spinel CdAl2O4 in Fd-3m was studied in r2SCAN+rVV10, where its ρ_calc equals 5.24 g/cm^3, its decomposition energy ΔEd (compound minus competing phases) equals 37 meV per atom and its cohesive energy of the solid equals 5.63 eV per atom.

Sn (elemental tin) in Cmce was studied in r2SCAN, where its ρ_calc equals 5.70 g/cm^3, its decomposition energy ΔEd (compound minus competing phases) equals 109 meV per atom, its cohesive energy of the solid equals 3.15 eV per atom and its density of states at the Fermi level equals 0.05 per eV per atom. In experiments on Sn (I41/amd), the cohesive energy is 3.12 eV per atom (heats of formation). In experiments on Sn (white, tetragonal, I41/amd), the density is 7.31 g/cm³ (298 K).

Within r2SCAN+rVV10, K4BeP2 in I4/mmm is found to have a ρ_calc of 1.49 g/cm^3 and a cohesive energy of the solid of 2.51 eV per atom.

Within r2SCAN, CeNi₄Cd in F-43m is found to have a ρ_calc of 9.41 g/cm^3, a decomposition energy ΔEd (compound minus competing phases) of -18 meV per atom, a cohesive energy of the solid of 4.25 eV per atom and a density of states at the Fermi level of 0.36 per eV per atom.

Within r2SCAN+U, SrCoF₄ in I4₁/a is found to have a ρ_calc of 4.30 g/cm^3 and a decomposition energy ΔEd (compound minus competing phases) of 37 meV per atom.

Within PBEsol, ZrGeSi in Cmcm is found to have a ρ_calc of 6.22 g/cm^3 and a density of states at the Fermi level of 0.22 per eV per atom.

Ho3InNF in P4/mmm was studied in r2SCAN, where its ρ_calc equals 9.09 g/cm^3 and its density of states at the Fermi level equals 0.31 per eV per atom.

Within PBE, PrScSi in I4/mmm is found to have a ρ_calc of 4.77 g/cm^3, a decomposition energy ΔEd (compound minus competing phases) of 8 meV per atom and a density of states at the Fermi level of 0.92 per eV per atom.

Within r2SCAN+rVV10, Gd₂CuGe₆ in C2/m is found to have a ρ_calc of 7.77 g/cm^3, a decomposition energy ΔEd (compound minus competing phases) of -22 meV per atom, a cohesive energy of the solid of 4.65 eV per atom and a density of states at the Fermi level of 0.19 per eV per atom.

Within r2SCAN, Nb2In2Pb13S3 in P-6m2 is found to have a ρ_calc of 9.77 g/cm^3, a decomposition energy ΔEd (compound minus competing phases) of 22 meV per atom, a cohesive energy of the solid of 3.47 eV per atom and a density of states at the Fermi level of 0.39 per eV per atom.

Within r2SCAN+rVV10, Rb₂CoTe₂ in Ibam is found to have a ρ_calc of 4.33 g/cm^3, a decomposition energy ΔEd (compound minus competing phases) of 32 meV per atom and a cohesive energy of the solid of 3.13 eV per atom.

Within r2SCAN+U, double perovskite barium iron molybdenum oxide in Fm-3m is found to have a ρ_calc of 6.44 g/cm^3.

Pb3Bi2Te2Se4 in R-3m was studied in r2SCAN+rVV10, where its ρ_calc equals 7.89 g/cm^3, its decomposition energy ΔEd (compound minus competing phases) equals 0 meV per atom and its cohesive energy of the solid equals 3.27 eV per atom.

Within PBE, Sb2O3 in P-3m1 is found to have a ρ_calc of 6.66 g/cm^3, a decomposition energy ΔEd (compound minus competing phases) of 341 meV per atom and a cohesive energy of the solid of 3.89 eV per atom. Experiment gives Sb2O3 (phase not stated) a density of 5.67 g/cm³ (printed as specific gravity) and a cohesive energy of 4.0547 eV per atom (0 K).

CeRh₃ in Pm-3m was studied in PBE, where its ρ_calc equals 11.14 g/cm^3, its decomposition energy ΔEd (compound minus competing phases) equals -66 meV per atom, its cohesive energy of the solid equals 6.00 eV per atom and its density of states at the Fermi level equals 0.84 per eV per atom.

Within r2SCAN+U, Ba2CoPtO6 in C2 is found to have a ρ_calc of 7.21 g/cm^3 and a decomposition energy ΔEd (compound minus competing phases) of 12 meV per atom.

Within r2SCAN+rVV10, CsLa2CuS4 in Cmcm is found to have a ρ_calc of 4.65 g/cm^3, a decomposition energy ΔEd (compound minus competing phases) of -14 meV per atom and a cohesive energy of the solid of 5.18 eV per atom.

Within r2SCAN, ZnWMoO₇ in P2₁/m is found to have a ρ_calc of 6.32 g/cm^3, a decomposition energy ΔEd (compound minus competing phases) of 84 meV per atom and a cohesive energy of the solid of 5.53 eV per atom.

BiMgO2I in P4mm was studied in r2SCAN+rVV10, where its ρ_calc equals 6.29 g/cm^3 and its cohesive energy of the solid equals 4.04 eV per atom.

Within PBE, CaGd₂ in Fd-3m is found to have a ρ_calc of 5.33 g/cm^3, a decomposition energy ΔEd (compound minus competing phases) of 147 meV per atom, a cohesive energy of the solid of 2.95 eV per atom and a density of states at the Fermi level of 1.68 per eV per atom.

Within r2SCAN, Ho6Rh2Au in P-6 is found to have a ρ_calc of 10.58 g/cm^3, a decomposition energy ΔEd (compound minus competing phases) of 76 meV per atom and a density of states at the Fermi level of 0.94 per eV per atom.

Within r2SCAN, Ra₃Dy₄O₉ in P-62c (spin polarization neglected) is found to have a ρ_calc of 8.50 g/cm^3.

Within r2SCAN, Ca₂FeN₂ in C2/m is found to have a ρ_calc of 3.49 g/cm^3, a decomposition energy ΔEd (compound minus competing phases) of -27 meV per atom and a cohesive energy of the solid of 4.58 eV per atom.

Within PBE, CsNbN₂ in P4₁2₁2 is found to have a ρ_calc of 4.83 g/cm^3 and a cohesive energy of the solid of 5.38 eV per atom.